Simulation summary

tetragonal Cr₅Ta₃ in P4/mmm | r²SCAN | softest optical mode frequency at q = 0 (negative if unstable) 58.90 cm^-1
tetragonal Ca₂RbCsP₂ in P4mm | PET-MAD-S 1.6 (machine-learned potential) | softest optical mode frequency at q = 0 (negative if unstable) 54.13 cm^-1 | Tr(κL)/3 at 300 K 2.000 W/m·K | lattice thermal conductivity perpendicular to the c axis at 300 K 2.632 W/m·K | lattice thermal conductivity κL along c at 300 K 0.734 W/m·K | Tr(κL)/3 at 300 K with zero isotopic mass variance 2.020 W/m·K
orthorhombic ZrHfO₄ in Pmmn | r²SCAN | softest optical mode frequency at q = 0 (negative if unstable) 29.97 cm^-1 | Tr(κL)/3 at 300 K 3.292 W/m·K | Tr(κL)/3 at 300 K with zero isotopic mass variance 3.296 W/m·K
tetragonal Cu₄Pt₅ in I4/mmm | EAM (force field) | softest optical mode frequency at q = 0 (negative if unstable) 92.19 cm^-1
tetragonal NaH₂N in P4̄2₁m, (001) plane strained biaxially by -1.5%, remaining dimensions unchanged | rVV10 | softest optical mode frequency at q = 0 (negative if unstable) 143.0 cm^-1
tetragonal MgLi₂GeTe₄ in I4̄, (001) biaxial strain, ε = +1% | PBEsol | softest optical mode frequency at q = 0 (negative if unstable) 35.91 cm^-1 | ε∞ (isotropic average) 7.117 | directionally averaged long-wavelength refractive index 2.668
hexagonal Ti₂Te in P6₃/mmc | PET-OMAD-S (machine-learned potential) | softest optical mode frequency at q = 0 (negative if unstable) 75.09 cm^-1
Co2NiSi3 in C2/m | PBEsol | softest optical mode frequency at q = 0 (negative if unstable) 176.2 cm^-1